N vacancy near the interface of SiO2 on Si3N4 (model 2), 2.2 Å into the amorphous Si3N4 from interface 2, at a site bonded to 3 Si / DFT-r2SCAN (remark: one site in one model; a metastable level in HSE06; not converged with the cell's size; the same calculation in HSE06 missed its lab check) / transition level above valence band of amorphous Si3N4 (+3/+2) 1.77 eV